Calculated properties

The 12 O atoms (those within 4 Å of the defect) at an O vacancy holding one H (charge -1; as H on metal; the missing O was bonded to 2 In, 1 Ga and 1 Zn; nearest metals Zn at 1.9 Å, Ga at 2.0 Å, In at 2.6 Å, In at 2.8 Å and Ga at 3.2 Å) in low-density amorphous structure of InGaZnO₄ at 5.53 grams per cubic centimetre was studied in r²SCAN (remark: not checked against measurements; a learned potential made the glass; metals trap two of the electrons, and in HSE06 such forms are almost never as stable as charge +1; without the cell's charged background, about 0.2 eV higher per unit of positive charge), where its average defect-induced change in the initial-state O 1s binding energy of the same atoms equals 0.02 eV.